Task: estimate the PBEsol0 result for ScBiV2O8 (I-4m2) (remark: doubtful: it includes the strain energy of another functional's geometry).
Answer: formation energy referenced to the I41/amd phases of BiVO4 and ScVO4 36.37 meV/atom